ZrO$_{2}$ in space group Pca2₁ (No. 29), (011) film at -3% biaxial strain, uniform polarization reversal with the polar and spacer layers swapping roles; r²SCAN (remark: not checked against measurements); activation barrier for ferroelectric switching 27.7 meV per formula unit; half the switched polarization along c 57.8 μC/cm²
layered hexagonal (held flat) AlN with Mg on 12.5% of the cation sites and Hf on 12.5% of the cation sites, with the dopants filling whole columns along c, stress-free, Al36Mg6Hf6N48 cell; PBEsol (remark: not checked against measurements); a-axis lattice parameter 3.376 Å; unit-cell parameter c 4.290 Å
amorphous Al3O3N, one Ne atom, at one cell's bottleneck, in a ring of 5 Al, 1 N and 4 O atoms, centred 1.61 Å from the nearest atom of the undisturbed glass, closest contact Ne to O 2.12 Å; rev-vdW-DF2 on r²SCAN+rVV10 geometries (remark: not checked against measurements; a learned potential made the glass); overall permeation barrier along the optimal minimum-energy path (MEP) through the glass, referenced to the isolated gas species 3.10 eV; migration barrier from the lowest-energy site to the highest saddle point on the most favorable path through the glass 2.81 eV
α-cristobalite SiO2(101) with 4.9 single silanols per nm², band of the O-H stretch of weakly hydrogen-bonded OH bonded to Si (the higher in wavenumber of 2 such; one mode per cell) at the reacting site before the step O-HfI3* + H2O → O-HfI2(OH)* + HI (earlier: HfI4 binds at O-H and loses I as HI), 1.6 nm² cell; PBEsol (remark: such values missed their lab check in r2SCAN+rVV10); harmonic frequency ω 3620 1/cm